Calculated properties

[r2SCAN] Ni3Bi2S2 (nickel bismuth sulfide) (I213), (110) surface: adsorption energy of whole CO2 in r2SCAN = -0.40 eV
[r2SCAN] SrLaPt6P2 (strontium lanthanum platinum phosphide) (P4mm), (201) surface: adsorption energy of whole CO2 in r2SCAN = -0.87 eV
[r2SCAN] AgPd9Ir4Cr8Mg2(001) (Pm): adsorption energy of whole CO2 in r2SCAN = -0.77 eV
[r2SCAN] Zr3As3Te(100) (I-43m): adsorption energy of whole CO2 in r2SCAN = -0.32 eV